First-principles data

| compound | symmetry | case | method | remark | substitutional energy [eV] |
|---|---|---|---|---|---|
| Rh2CuGe | Fm-3m | Ru substituting for Rh, 1 in 16 | r2SCAN+rVV10 | doubtful | 0.73 |
| 6H-BaRuO3 | P63/mmc, no. 194 | calcium-for-barium substitution (site 2 of 2), 1 of 6 replaced | MACE-MPA-0 (machine-learned potential) | - | 0.34 |
| SnS2 | R-3m, no. 166 | chromium-for-tin substitution (site 1 of 2), 1 of 12 replaced | r²SCAN | doubtful: it includes the strain energy of another functional's geometry | -0.08 |
| Mn2CoAl | F-43m | Mg substituting for Mn (next to 4 Co and 4 Mn), 1 in 16 | r²SCAN | doubtful: the run may have ended in a false, metastable or unconverged electronic or spin state | 0.67 |
| Ca3SiO | Imma, no. 74 | zirconium-for-calcium substitution (10-fold site), 1 of 18 replaced | GGA-PBEsol | - | 1.54 |
| In3S4 | I41/amd | Au substituting for In (4-fold site), 1 in 12 | r²SCAN | - | -0.16 |
| ordered LiCl0.75Br0.25 | Pm-3m, no. 221 | mercury-for-lithium substitution (next to 6 Cl), 1 of 16 replaced | HSE | - | 4.18 |
| Sc2Pt3IrGe4 | C222, no. 21 | tin-for-germanium substitution (site 1 of 3), 1 of 12 replaced | DFT-LDA | doubtful: it includes the strain energy of another functional's geometry | 0.34 |